DFT results

Within DFT (PBEsol), Pb4TeSe3 (space group Pm-3m) (uniaxially strained by -1.2% along [111]) is found to have a ΔE vs. the undeformed cell of 0.414 meV per atom and a uniaxial stress (+ tensile, − compressive) of -0.395 GPa.
Within rigid-ion Morse (force field), Ba2SrTi3O9 (space group P4mm) (+0.5% biaxial strain parallel to (100)) (remark: doubtful) is found to have a ΔE vs. the undeformed cell of 0.424 meV per atom and a direction-averaged in-plane stress σip (positive for tension) of 1.073 GPa.
Within PET-OMat-S (machine-learned potential), In2GaAlAs4 (space group Pmm2) (+1.5% biaxial strain in the (100) plane) is found to have a ΔE vs. the undeformed cell of 4.167 meV per atom and a direction-averaged in-plane stress σip (positive for tension) of 1.651 GPa.
ZrNb2MoN4 (space group P2/m) (+1.6% uniaxial strain along [010]) was studied in MACE-MPA-0 (machine-learned potential), where its ΔE vs. the undeformed cell equals 2.992 meV per atom and its uniaxial stress (+ tensile, − compressive) equals 5.302 GPa.
Within DFT (PBEsol), AuCuSn8 (space group C222) (uniaxially strained by +2% along [100]) is found to have a ΔE vs. the undeformed cell of 1.829 meV per atom and a uniaxial stress (+ tensile, − compressive) of 1.324 GPa.
Ba3BPO3 (space group P63/mmc) (+1% biaxial strain in the (0001) plane) was studied in DFT (PBE), where its ΔE vs. the undeformed cell equals 1.685 meV per atom and its direction-averaged in-plane stress σip (positive for tension) equals 1.138 GPa.
AlIn3As4 (space group P-43m) (under +4.5% shear between [110] and [001]) was studied in DFT-LDA, where its ΔE vs. the undeformed cell equals 6.692 meV per atom and its shear component of the stress tensor equals 1.794 GPa.
Ru3IrO8 (space group C2/m) (+1.5% biaxial strain parallel to (001)) was studied in r2SCAN meta-GGA (remark: doubtful), where its ΔE vs. the undeformed cell equals 4.610 meV per atom.
WMoGe2Si2 (space group Cm) (-1% biaxial strain parallel to (010)) was studied in SevenNet-l3i5 (machine-learned potential), where its ΔE vs. the undeformed cell equals 2.715 meV per atom and its direction-averaged in-plane stress σip (positive for tension) equals -3.043 GPa.
Sc3InAl2N6 (space group P4mm) (+1.6% biaxial strain in the (001) plane) was studied in PET-MAD-S 1.6 (machine-learned potential), where its ΔE vs. the undeformed cell equals 6.301 meV per atom and its direction-averaged in-plane stress σip (positive for tension) equals 5.692 GPa.
Within DFT (PBE), TaNbO5 (space group Pmm2) (-1% biaxial strain parallel to (100)) is found to have a ΔE vs. the undeformed cell of 2.917 meV per atom and a direction-averaged in-plane stress σip (positive for tension) of -3.146 GPa.
Within Stillinger-Weber (force field), Zn3SeTe2 (space group P3m1) (+2% biaxial strain parallel to (0001)) is found to have a ΔE vs. the undeformed cell of 7.531 meV per atom and a direction-averaged in-plane stress σip (positive for tension) of 2.152 GPa.